- NpBr4 (neptunium tetrabromide) (C2/m, no. 12): r²SCAN+rVV10 6d-projected electron count per Np site in the occupied bands 2.2, 5f-projected electron count per Np site in the occupied bands 3.9, occupied Np 5f band center relative to the valence band maximum -0.86 eV, 4p-projected electron count per Br site in the occupied bands 5.2, occupied Br 4p band center relative to the valence band maximum -1.89 eV
- C13H8Br3CuN2O (Pc, no. 7): r²SCAN+rVV10 average electron effective mass 4.80 m0
- GdCeAs (I4/mmm, no. 139): r2SCAN worst-axis resistivity scaling figure of merit ρ_0 × λ 90.0 ×10⁻¹⁶ Ω m², spin polarization P of the electric current 32 %
- V2Zn2BaO8 (R-3, no. 148): r2SCAN formation enthalpy -2.50 eV/atom
- Be2CeBa2As4 (C2/m, no. 12): r²SCAN+rVV10 occupied As 4s band center relative to the valence band maximum -9.93 eV, 4p-projected electron count per As site in the occupied bands 4.0, occupied As 4p band center relative to the valence band maximum -1.93 eV
- Ac2TmCs3Se6 (C2/m, no. 12): HSE06 (remark: 4f levels left out) theoretical lowest direct bandgap 3.22 eV, theoretical band gap including spin-orbit coupling 2.83 eV, theoretical smallest same-k valence-to-conduction gap with SOC 3.09 eV
- Sc4NSe3 (Cmmm): r2SCAN formation enthalpy -1.80 eV/atom
- CoY2GeO6 (P2_1/c, no. 14): r²SCAN+U shifted to the HSE06 gap direct absorption edge (α = 1 μm⁻¹) 4.83 eV, theoretical absorption edge offset above E_g 0.41 eV, direct absorption edge (α = 10 μm⁻¹) 5.93 eV, optical absorption coefficient for vertical transitions at a wavelength of 589 nm 0.00 per μm, photovoltaic efficiency limit of a 0.5 μm film from direct optical transitions 0.0 %